First-principles data

compound; symmetry; functional; remark; D(E) averaged from about 0.4 eV below to about 0.4 eV above E_F [states/eV per atom]
orthorhombic Pt3Si; Pnma; DFT-HSE06; -; 0.213
tetragonal ScTiPd6; P4/mmm; optB88-vdW; doubtful; 0.561